Calculated properties

We ran r2SCAN meta-GGA on MnFe7 [Fm-3m] (on the lattice of MnNi7) and found that its mean nearest-neighbor separation is 2.484 Å and its avg. NN distance at the Fe site (12 neighbors) is 2.484 Å.